DFT results

* Ir3Co (Pm-3m, cubic), on the lattice of Ir3Rh: DFT (LDA) lowest optical phonon at the zone centre (negative if imaginary) 97.81 cm⁻¹